Formula, Symmetry, System, Theory, Density of states within about 0.4 eV of the Fermi energy [states/eV per atom]
delta-Pd2Al3, P-3m1, -, r²SCAN+SOC, 0.225
TiS, P-6m2, "W incorporated on the Ti sublattice, 1 out of 18", DFT-PBEsol, 0.363